Computed values

vdW-DF predicts that PbSnTe2 in P4/mmm (+0.75% axial strain in the [100] direction) has a lowest optical phonon at the zone centre (negative if imaginary) of -53.42 cm⁻¹.
HSE06@PBE gives LiCl in I4/mmm a calculated band gap of 6.96 eV. Experimentally, LiCl (NaCl structure, Fm-3m) has a band gap of 9.4 eV.
SevenNet-0+D3(BJ) (machine-learned potential) predicts that PbAl2ZrO6 in P4/mmm has an elastic constant C44 of 106.8 GPa, a Poisson's ratio (Hill average) of 0.287, a longitudinal speed of sound in a polycrystal of 6.951 km/s, a transverse speed of sound in a polycrystal of 3.801 km/s and an elastic Debye temperature of 579.6 K.
DFT (PBEsol) gives Nb3CN2 in Pmmm (remark: doubtful: it includes the strain energy of another functional's geometry) a formation energy of -1.16 eV per atom.
r2SCAN meta-GGA predicts that Al2NP in P3m1 (under an applied pressure of 5 GPa) (remark: without LO-TO splitting) has a highest zone-center phonon of 777 cm⁻¹.
r2SCAN meta-GGA predicts that Mn2Sb2Te5 in P-3m1 (remark: doubtful: so small a gap may close between the k-points) has a calculated band gap of 0.02 eV.
DFT (PBE) gives Ta4WMoC6 in P3m1 a volume of 10.9 Å³ per atom.
PET-OMat-S (machine-learned potential) predicts that In2GaSb3 in Imm2 has a shear modulus (Hill average) of 19.34 GPa, a Young's modulus (Hill average) of 49.52 GPa, a Poisson's ratio (Hill average) of 0.281, a Vickers hardness (empirical estimate) of 2.920 GPa, a longitudinal speed of sound in a polycrystal of 3.436 km/s and a transverse speed of sound in a polycrystal of 1.898 km/s.
r2SCAN meta-GGA predicts that arsenopyrite FeAsS ((100) in-plane biaxial strain of -3%) has a calculated band gap of 0.87 eV. In the lab, unstrained FeAsS (P21/c) shows a band gap of 0.78 eV.
DFT (PBE) predicts that ZrTiSi2 in P2_1/m ((100) in-plane biaxial strain of -3%) has a density of states within about 0.2 eV of the Fermi level of 0.305 states/eV per atom.
vdW-DF2 predicts that Cd5S3Se2 in R3m (under an applied pressure of 4 GPa) has a volume of 27.1 Å³ per atom.
DFT-LDA predicts that GeSi5N8 in I-4 ((110) in-plane biaxial strain of -2%) has an electron effective mass of 0.62 electron masses.
DFT (PBEsol) gives RbInS2 in I-42d (under an applied pressure of 4.5 GPa) a hole mass (harmonic mean over directions) of 0.576 m_e.
DFT-LDA predicts that Nb in Fm-3m (remark: doubtful: the cell is unstable against strain in DFT) has an elastic constant C11 of -26.60 GPa, an elastic constant C12 of 297.8 GPa and an elastic constant C44 of -76.22 GPa.
DFT (PBE) gives Cs4GaVCl12 in R-3m (remark: doubtful: so small a gap may close between the k-points) a calculated band gap of 0.05 eV.
SCAN predicts that cubic perovskite SrNbO3 ((110) in-plane biaxial strain of -2.25%) has a density of states within about 0.2 eV of the Fermi level of 0.225 states/eV per atom.
r2SCAN meta-GGA predicts that MoWO6 in P4/mmm has a calculated band gap of 0.51 eV.
DFT-LDA predicts that MoSiC2 in P3m1 (+1.5% axial strain in the [0001] direction) has a density of states within about 0.2 eV of the Fermi level of 0.292 states/eV per atom, a mean Fermi velocity of 3.747 10⁵ m/s, an energy relative to the unstrained cell of 2.908 meV/atom and a uniaxial stress, positive in tension of 5.978 GPa.
DFT (PBEsol) gives α-Sn in Fd-3m a density of 5.683 g/cm³, a mean distance to the nearest neighbour of 2.824 Å, a lattice constant a of 6.523 Å and a mean distance from the Sn site to its 4 nearest neighbours of 2.824 Å. Measurements on it find a density of 5765 kg/m³ (α-Sn, 274 K) and a = 6.489 Å (α (gray tin, diamond cubic), 298 K).
r2SCAN+D3(BJ) predicts that SrCaRu2O6 in I-42m has a density of states within about 0.2 eV of the Fermi level of 0.265 states/eV per atom, a spin polarisation near the Fermi level of -98.39 % and a largest spin moment on one atom of 1.109 μB.
DFT (PBEsol) predicts that B2 WMo has a volume of 15.5 Å³ per atom.
PBE+D3(BJ) gives Zn2Ge2Se3Te3 in Cm a mean distance from the Ge site to its 5 nearest neighbours of 2.657 Å.
DFT (PBEsol) gives AlPO4 in I-4 a lowest optical phonon at the zone centre (negative if imaginary) of 112.8 cm⁻¹.
PBEsol+U predicts that Ni3SO6 in R3 (treated as non-magnetic) (remark: doubtful: it includes the strain energy of another functional's geometry) has an energy relative to the ferromagnetic start of 2202 meV per Ni atom.